With r²SCAN, we obtain for P on Si's site next to interstitial O in 4H-SiC [P63mc] (4H polytype, charge -1, Cs symmetry, atom: the defect's O, with 1 P and 3 Si as neighbours) an Einstein wavenumber ν̃_E in the stiffest direction with the remaining atoms held fixed of 655 cm-1, an Einstein-oscillator wavenumber ν̃_E for one atom vibrating along its second-stiffest axis in an otherwise rigid lattice of 618 cm-1 and a single-atom vibrational frequency in the softest direction with all other atoms frozen of 610 cm-1.

With r²SCAN, we obtain for V<sub>Al</sub>-B<sub>Al</sub> in 2H-aluminium nitride (charge -2, C1 symmetry, atom: the defect's B, with 4 N as neighbours) an Einstein wavenumber ν̃_E in the stiffest direction with the remaining atoms held fixed of 707 cm-1, an Einstein-oscillator wavenumber ν̃_E for one atom vibrating along its second-stiffest axis in an otherwise rigid lattice of 630 cm-1 and a single-atom vibrational frequency in the softest direction with all other atoms frozen of 547 cm-1.